First-principles data

Crystal; Space group; Theory; E_f [eV per atom]
orthorhombic Ti₂Ni₅Pt; Cmcm, No. 63; PBE; -0.6
chalcopyrite BeSnAs₂; I4̄2d, No. 122; r2SCAN; -0.3